Simulation summary

| Crystal | Symmetry | System | Functional | Remark | Result |
|---|---|---|---|---|---|
| MoSi2 | No. 139 | Ga solute, chemical potentials bounded by the elemental phases or spontaneous vacancy formation, competing compounds not considered | optB86b-vdW on r²SCAN geometries | the same calculation in r2SCAN missed its lab check; may not be converged with the cell's size; this route is in doubt | equilibrium activation energy of diffusion by Si vacancies, from its most stable site (Mo-rich) 2.26 eV; equilibrium activation energy of diffusion by Si vacancies, from its most stable site (Si-rich) 2.95 eV |
| RuSi | Pm-3m | dissolved Zn, rich limits set by the pure elements or spontaneous vacancies, ignoring other compounds | RPBE on r²SCAN geometries | the same calculation in r2SCAN missed its lab check; may not be converged with the cell's size; this route is in doubt | equilibrium activation energy of diffusion by Si vacancies, from its most stable site (Ru-rich) 1.95 eV; equilibrium activation energy of diffusion by Si vacancies, from its most stable site (Si-rich) 2.42 eV |
| RhSi | No. 62 | Al solute, chemical potentials bounded by the elemental phases or spontaneous vacancy formation, competing compounds not considered | RPBE on r²SCAN geometries | the same calculation in r2SCAN missed its lab check | equilibrium activation energy of diffusion by Si vacancies, from its most stable site (Rh-rich) 2.00 eV; equilibrium activation energy of diffusion by Si vacancies, from its most stable site (Si-rich) 3.70 eV |
| SiTi | No. 62 | Sn solute, chemical potentials bounded by the elemental phases or spontaneous vacancy formation, competing compounds not considered | r2SCAN | this method missed its lab check | equilibrium activation energy of diffusion by Si vacancies, from its most stable site (Ti-rich) 4.25 eV; equilibrium activation energy of diffusion by Si vacancies, from its most stable site (Si-rich) 5.86 eV |